DFT results

## trigonal Ni7Ti5 (space group P-3m1, trigonal), (10-10) slab, 8.2 Å film
DFT-r2SCAN results
work function: 4.15 eV

## orthorhombic SnCu2Hf2SiAsP (space group I212121, orthorhombic)
DFT-r2SCAN results
formation energy: -0.50 eV/atom

## trigonal MoWSi2C4 (space group P3m1, trigonal)
optB88-vdW results
theoretical band gap: 0.00 eV

## tetragonal Mn2WTa3 (space group P4/mmm, tetragonal), (110) slab, 8.7 Å film
DFT-HSE06 results
density of states within about 0.2 eV of the Fermi level: 0.504 states/eV per atom